Computed values

At the DFT (r2SCAN) level, a vanadium-for-Ti substitution in anatase titanium dioxide [I41/amd] (charge +1, atom: O with 1 V at 1.79 Å and 2 Ti at 2.04 to 2.09 Å, 1.8 Å from the defect) shows a Bader charge of O (ground state) of -1.07 e and a change in the Bader charge of O (from the perfect crystal) of 0.09 e. At the DFT (r2SCAN) level, H in an interstitial position next to a Zr-for-Hf substitution in m-hafnium oxide (q = -1) shows a Bader charge of O (mean over 2 atoms 3.0 Å from the defect's centre) of -1.35 e, a Bader charge of O (mean over 2 atoms 3.2 Å from the defect's centre) of -1.35 e, a Bader charge of Hf (one atom 3.3 Å from the defect's centre) of 2.64 e, a Bader charge of O (one atom 3.4 Å from the defect's centre) of -1.30 e, a Bader charge of O (one atom 3.5 Å from the defect's centre) of -1.30 e and a Bader charge of Hf (one atom 3.6 Å from the defect's centre) of 2.64 e.